Computed values

YAl0.25Lu0.75O3/SrTiO3 on YAl0.25Lu0.75O3(001) / a dielectric-dependent hybrid with spin–orbit coupling / valence band offset (YAl0.25Lu0.75O3 relative to SrTiO3): -0.0319 eV / calculated Eg(YAl0.25Lu0.75O3): 6.31 eV / calculated Eg(SrTiO3): 3.38 eV
β-Ga2O3/β-Al0.75In0.5Ga0.75O3, pseudomorphic on β-Al0.5Ga1.5O3(010) / a dielectric-dependent hybrid with spin–orbit coupling (remark: this method failed a lab check: barrier for holes) / valence band offset (β-Ga2O3 relative to β-Al0.75In0.5Ga0.75O3): -0.119 eV
β-Al0.5Ga1.5O3/β-Al1.5Ga0.5O3 on β-Al0.5Ga1.5O3(010) / a dielectric-dependent hybrid with spin–orbit coupling (remark: this method failed a lab check: barrier for holes) / valence band offset (β-Al0.5Ga1.5O3 relative to β-Al1.5Ga0.5O3): 0.192 eV
GaN/In0.0625Al0.0625Ga0.875N, pseudomorphic on GaN(10−10) / HSE06 with spin–orbit coupling (remark: this method failed a lab check: barrier for holes) / valence band offset (GaN relative to In0.0625Al0.0625Ga0.875N): -0.0347 eV
LaGaO3/LaAl0.75Y0.25O3, pseudomorphic on LaAl0.75Y0.25O3(001) / a dielectric-dependent hybrid with spin–orbit coupling / valence band offset (LaGaO3 relative to LaAl0.75Y0.25O3): -0.0491 eV / calculated Eg(LaGaO3): 5.78 eV / calculated Eg(LaAl0.75Y0.25O3): 6.39 eV
InGaN (In fraction 0.0625)/AlGaN (Al fraction 0.3125), pseudomorphic on GaN(10−10) / HSE06 with spin–orbit coupling (remark: this method failed a lab check: barrier for holes) / valence band offset (In0.0625Ga0.9375N relative to Al0.3125Ga0.6875N): 0.254 eV
KTa0.75Nb0.25O3/AgNbO3, pseudomorphic on AgNbO3(001) / a dielectric-dependent hybrid with spin–orbit coupling / valence band offset (KTa0.75Nb0.25O3 relative to AgNbO3): -0.924 eV / calculated Eg(KTa0.75Nb0.25O3): 3.53 eV / calculated Eg(AgNbO3): 2.26 eV
β-Al1.25In0.25Ga0.5O3/β-Ga2O3 on β-AlGaO3(010) / a dielectric-dependent hybrid with spin–orbit coupling (remark: this method failed a lab check: barrier for holes) / valence band offset (β-Al1.25In0.25Ga0.5O3 relative to β-Ga2O3): -0.126 eV
AlGaN (Al fraction 0.5625)/InAlN (In fraction 0.125), pseudomorphic on AlN(0001) / HSE06 with spin–orbit coupling (remark: this method failed a lab check: barrier for holes) / valence band offset (Al0.5625Ga0.4375N relative to In0.125Al0.875N): 0.0333 eV
β-Ga2O3/β-Al0.75In0.25GaO3 on β-Ga2O3(−201) / a dielectric-dependent hybrid with spin–orbit coupling (remark: this method failed a lab check: barrier for holes) / valence band offset (β-Ga2O3 relative to β-Al0.75In0.25GaO3): -0.0667 eV
BiScO3/Sr0.5Ca0.5Zr0.25Sn0.75O3, pseudomorphic on KTaO3(001) / a dielectric-dependent hybrid with spin–orbit coupling / valence band offset (BiScO3 relative to Sr0.5Ca0.5Zr0.25Sn0.75O3): 1.52 eV / calculated Eg(BiScO3): 3.52 eV / calculated Eg(Sr0.5Ca0.5Zr0.25Sn0.75O3): 5.60 eV
SiGe (Ge fraction 0.9375)/Al0.5Ga0.5As0.5P0.4375Sb0.0625, pseudomorphic on Ge(110) / HSE06 with spin–orbit coupling / valence band offset (Si0.0625Ge0.9375 relative to Al0.5Ga0.5As0.5P0.4375Sb0.0625): 0.887 eV / calculated Eg(Si0.0625Ge0.9375): 0.740 eV / calculated Eg(Al0.5Ga0.5As0.5P0.4375Sb0.0625): 1.84 eV